Simulation summary

CCSD(T)//ωB97X-D3(BJ) run on the gas-phase dissociative ionization e⁻ + GeHI3 → GeI3 + H⁺ + 2 e⁻ (remark: not checked against measurements) finished: thermochemical reaction threshold ΔE(0 K) = 16.61 eV
PBE0-D3(BJ)//ωB97X-D3(BJ) run on gas-phase dissociative electron attachment e⁻ + nPrSH → CH3CH2CHSH + H⁻, parent molecule: 1-propanethiol (remark: not checked against measurements) finished: thermochemical reaction threshold ΔE(0 K) = 3.22 eV
ωB97M-V//ωB97X-D3(BJ) run on the gas-phase ion-pair formation e⁻ + OF2 → OF⁺ + F⁻ + e⁻ (remark: not checked against measurements) finished: thermochemical reaction threshold ΔE(0 K) = 10.99 eV
ωB97M-V//ωB97X-D3(BJ) run on Ga(O2CH)2⁺ + O2CH + 2e⁻ channel in electron ionization of gas-phase Ga(O2CH)3 (remark: not checked against measurements) finished: thermochemical reaction threshold ΔE(0 K) = 11.73 eV
ωB97M-V//ωB97X-D3(BJ) run on gas-phase ion-pair formation e⁻ + Rh(Me-amd)(C2H4) → Rh(Me-amd)⁻ + C2H4⁺ + e⁻, Me-amd: N,N'-dimethylacetamidinato (remark: not checked against measurements; a ground state's spin is unsure) finished: thermochemical reaction threshold ΔE(0 K) = 11.83 eV
B2GP-PLYP-D3(BJ)//ωB97X-D3(BJ) run on gas-phase ion-pair formation e⁻ + TeHMe → TeMe⁺ + H⁻ + e⁻ (remark: not checked against measurements) finished: thermochemical reaction threshold ΔE(0 K) = 10.38 eV
r²SCAN-D4//ωB97X-D3(BJ) run on gas-phase dissociative ionization e⁻ + BCl3(SMe2) → BCl3⁺ + Me2S + 2 e⁻ (remark: not checked against measurements) finished: thermochemical reaction threshold ΔE(0 K) = 11.81 eV
CCSD(T)//ωB97X-D3(BJ) run on the gas-phase dissociative ionization e⁻ + 1,3,5-C6H3F3 → C6H3F2⁺ (SMILES Fc1c[c]cc(F)c1) + F + 2 e⁻, parent molecule: 1,3,5-trifluorobenzene finished: thermochemical reaction threshold ΔE(0 K) = 14.33 eV
PBE0-D3(BJ)//ωB97X-D3(BJ) run on gas-phase dissociative ionization e⁻ + MeC≡CMe → CH3CCCH2 + H⁺ + 2 e⁻, parent molecule: 2-butyne finished: thermochemical reaction threshold ΔE(0 K) = 17.26 eV
ωB97M-V//ωB97X-D3(BJ) run on gas-phase dissociative ionization e⁻ + SiMe4 → SiMe3⁺ + CH3 + 2 e⁻ (remark: not checked against measurements) finished: thermochemical reaction threshold ΔE(0 K) = 10.07 eV
PBE0-D3(BJ)//ωB97X-D3(BJ) run on dissociative ionization of gas-phase IrO2Br2 by electron impact to give IrO2Br⁺ + Br + 2e⁻ (remark: not checked against measurements) finished: thermochemical reaction threshold ΔE(0 K) = 11.17 eV
r²SCAN-D4//ωB97X-D3(BJ) run on electron-induced dipolar dissociation of gaseous SiH2 into H⁻ and SiH⁺ (remark: not checked against measurements) finished: thermochemical reaction threshold ΔE(0 K) = 10.64 eV
PBE0-D3(BJ)//ωB97X-D3(BJ) run on gas-phase dissociative electron attachment e⁻ + SiH2(NEtMe) → SiH(NEtMe) + H⁻ (remark: not checked against measurements) finished: thermochemical reaction threshold ΔE(0 K) = 1.64 eV
CCSD(T)//ωB97X-D3(BJ) run on S(O)H2 + O⁻ channel of DEA to gaseous SO2H2 (remark: not checked against measurements) finished: thermochemical reaction threshold ΔE(0 K) = 2.95 eV
PBE0-D3(BJ)//ωB97X-D3(BJ) run on gas-phase dissociative ionization e⁻ + InCl2(NEt2) → InCl2 + NEt2⁺ (rearranged) + 2 e⁻ (remark: not checked against measurements) finished: thermochemical reaction threshold ΔE(0 K) = 7.38 eV
ωB97M-V//ωB97X-D3(BJ) run on the gas-phase ion-pair formation e⁻ + Te(vinyl) → Te⁻ + C2H3⁺ + e⁻ (remark: not checked against measurements) finished: thermochemical reaction threshold ΔE(0 K) = 9.21 eV
B2GP-PLYP-D3(BJ)//ωB97X-D3(BJ) run on dissociative ionization of gaseous TiCl3(NH2) into TiCl2(NH2) + Cl⁺ + 2 e⁻ by electron impact (remark: not checked against measurements) finished: thermochemical reaction threshold ΔE(0 K) = 17.02 eV
CCSD(T)//ωB97X-D3(BJ) run on CrBr + Br⁻ channel of DEA to gaseous CrBr2 (remark: not checked against measurements) finished: thermochemical reaction threshold ΔE(0 K) = 0.02 eV
r²SCAN-D4//ωB97X-D3(BJ) run on the gas-phase ion-pair formation e⁻ + SiH3(vinyl) → SiH2(vinyl)⁺ + H⁻ + e⁻ (remark: not checked against measurements) finished: thermochemical reaction threshold ΔE(0 K) = 10.26 eV
B2GP-PLYP-D3(BJ)//ωB97X-D3(BJ) run on dissociative ionization of gas-phase CH2FCF3 by electron impact to give CH2FCF2⁺ + F + 2e⁻, parent molecule: 1,1,1,2-tetrafluoroethane (remark: this method's mean absolute error is over its lab check's limit) finished: thermochemical reaction threshold ΔE(0 K) = 13.59 eV
PBE0-D3(BJ)//ωB97X-D3(BJ) run on gas-phase ion-pair formation e⁻ + IrCp(CO)(PMe3) → IrCp(PMe3)⁻ + CO⁺ + e⁻ (remark: not checked against measurements) finished: thermochemical reaction threshold ΔE(0 K) = 16.64 eV
PBE0-D3(BJ)//ωB97X-D3(BJ) run on dissociative ionization of gas-phase InFBr2 by electron impact to give InBr2⁺ + F + 2e⁻ (remark: not checked against measurements) finished: thermochemical reaction threshold ΔE(0 K) = 12.11 eV
r²SCAN-D4//ωB97X-D3(BJ) run on dissociative ionization of gaseous InO2 into InO + O⁺ + 2 e⁻ by electron impact (remark: not checked against measurements) finished: thermochemical reaction threshold ΔE(0 K) = 16.46 eV
CCSD(T)//ωB97X-D3(BJ) run on reaction Sc(SiH3)Cl2(g) + e⁻ → ScCl2⁻(g) + SiH3(g) (remark: not checked against measurements; spin-contaminated) finished: thermochemical reaction threshold ΔE(0 K) = 0.92 eV
PBE0-D3(BJ)//ωB97X-D3(BJ) run on SiHBrI + Br⁻ channel of DEA to gaseous SiHBr2I (remark: not checked against measurements) finished: thermochemical reaction threshold ΔE(0 K) = 0.48 eV
B2GP-PLYP-D3(BJ)//ωB97X-D3(BJ) run on gas-phase ion-pair formation e⁻ + GeCpCl3 → GeCl3⁻ + Cp⁺ + e⁻ (remark: not checked against measurements) finished: thermochemical reaction threshold ΔE(0 K) = 7.07 eV
B2GP-PLYP-D3(BJ)//ωB97X-D3(BJ) run on electron-attachment-induced fragmentation of vapor-phase GaHBr2 into GaBr2⁻ and neutral H (remark: not checked against measurements) finished: thermochemical reaction threshold ΔE(0 K) = 0.01 eV
B2GP-PLYP-D3(BJ)//ωB97X-D3(BJ) run on gas-phase dissociative electron attachment e⁻ + SnCl2(OiPr) → SnCl2⁻ + OiPr (remark: not checked against measurements) finished: thermochemical reaction threshold ΔE(0 K) = -0.14 eV
ωB97M-V//ωB97X-D3(BJ) run on gas-phase ion-pair formation e⁻ + Si(NH2)(NMe2)3 → Si(NMe2)3⁺ + NH2⁻ + e⁻ (remark: not checked against measurements) finished: thermochemical reaction threshold ΔE(0 K) = 8.94 eV
r²SCAN-D4//ωB97X-D3(BJ) run on gas-phase dissociative electron attachment e⁻ + AlMe2(OH) → AlMe2 + OH⁻ (remark: not checked against measurements) finished: thermochemical reaction threshold ΔE(0 K) = 3.80 eV
B2GP-PLYP-D3(BJ)//ωB97X-D3(BJ) run on gas-phase dissociative electron attachment e⁻ + SiH2(NEt2) → SiH(NEt2) + H⁻ (remark: not checked against measurements) finished: thermochemical reaction threshold ΔE(0 K) = 1.61 eV
PBE0-D3(BJ)//ωB97X-D3(BJ) run on TaCl3(OSiH3) + Cl⁻ channel of DEA to gaseous TaCl4(OSiH3) (remark: not checked against measurements) finished: thermochemical reaction threshold ΔE(0 K) = 0.35 eV